DFT results

[r2SCAN+rVV10 shifted to the HSE06 gap] ordered NaMg0.5Zn0.5Sb [Ibam]: long-wavelength limit of the optical refractive index n∞ = 3.07, electronic dielectric constant = 9.40, n(589 nm) = 3.77, long-wavelength birefringence = 0.206, birefringence (λ = 589 nm) = 0.546, direct optical absorption onset E_onset at 1 μm⁻¹ = 1.97 eV
[r2SCAN+rVV10 shifted to the HSE06 gap] C12H14Br2SiZr [C2/c]: long-wavelength limit of the optical refractive index n∞ = 1.84, electronic dielectric constant = 3.38, n(589 nm) = 1.89, long-wavelength birefringence = 0.042, birefringence (λ = 589 nm) = 0.049, Abbe coefficient = 22
[r2SCAN shifted to the HSE06 gap] ScNbP2O12S [Cc]: long-wavelength limit of the optical refractive index n∞ = 1.73, electronic dielectric constant = 2.98, n(589 nm) = 1.76, long-wavelength birefringence = 0.026, birefringence (λ = 589 nm) = 0.032, Abbe coefficient = 25
[r2SCAN+rVV10 shifted to the HSE06 gap] Fr3Sb [Fm-3m]: long-wavelength limit of the optical refractive index n∞ = 2.89, electronic dielectric constant = 8.36, n(589 nm) = 3.52, direct optical absorption onset E_onset at 1 μm⁻¹ = 1.15 eV, calculated absorption threshold measured from the band-gap energy = 0.50 eV, direct optical absorption onset E_onset at 10 μm⁻¹ = 1.65 eV
[r2SCAN+rVV10 shifted to the HSE06 gap] Cs2Sr2SbP [P4mm]: long-wavelength limit of the optical refractive index n∞ = 2.42, electronic dielectric constant = 5.85, n(589 nm) = 2.91, long-wavelength birefringence = 0.040, birefringence (λ = 589 nm) = 0.023, direct optical absorption onset E_onset at 1 μm⁻¹ = 2.12 eV
[r2SCAN+rVV10 shifted to the HSE06 gap] C6H6LaNO8S [P-1]: long-wavelength limit of the optical refractive index n∞ = 1.77, electronic dielectric constant = 3.15, n(589 nm) = 1.83, long-wavelength birefringence = 0.336, birefringence (λ = 589 nm) = 0.407, Abbe coefficient = 19
[r2SCAN shifted to the HSE06 gap] calcium strontium orthosilicate [P21/m]: long-wavelength limit of the optical refractive index n∞ = 1.69, electronic dielectric constant = 2.87, n(589 nm) = 1.71, long-wavelength birefringence = 0.035, birefringence (λ = 589 nm) = 0.036, Abbe coefficient = 60
[r2SCAN+U shifted to the HSE06 gap] MnSi(BO3)2 [R-3]: long-wavelength limit of the optical refractive index n∞ = 1.75, electronic dielectric constant = 3.05, n(589 nm) = 1.76, long-wavelength birefringence = 0.067, birefringence (λ = 589 nm) = 0.069, Abbe coefficient = 75